gaseous CF2Cl2 / PBE0-D3(BJ) / C-F bond length (central atom to ligand): 1.327 Å / C-Cl bond length (central atom to ligand): 1.758 Å / IAO atomic charge at the C center: 0.59 e / Bader partial charge on the C centre: 1.56 e